Simulation summary

Formula, Case, Method, Remark, Result
tetragonal hafnium dioxide, iron in an interstitial position, r²SCAN with HSE06 band edges, a lower state may be missing; less sure for a partly filled d or f shell; the host's gap may be too narrow, (4+/3+) level relative to the valence band maximum 2.05 eV; (4+/3+) level's depth below the conduction band minimum 4.31 eV; (3+/2+) level relative to the valence band maximum 2.78 eV; (3+/2+) level's depth below the conduction band minimum 3.59 eV; (2+/+) level relative to the valence band maximum 3.54 eV; (2+/+) level's depth below the conduction band minimum 2.83 eV
4H-carborundum, "platinum-on-silicon substitution, Si_h site, net magnetic moment 1 μB when the charge is +1 and 2 μB when it is 0", HISS, the spin is unsure; this method missed its lab check, (+/0) level relative to the valence band maximum 1.33 eV; (+/0) level's depth below the conduction band minimum 2.35 eV
β-trisilicon tetranitride, "selenium-on-nitrogen substitution, energetically preferred configuration in each charge state", r2SCAN meta-GGA, a doubtful state; its two charges lie on unlike sites or axes; not checked against measurements, (-/3-) level relative to the valence band maximum 3.92 eV; linear pressure coefficient of ε(-1/-3) − E_VBM -27 meV/GPa; pressure coefficient of E_C − ε(-1/-3) 42 meV/GPa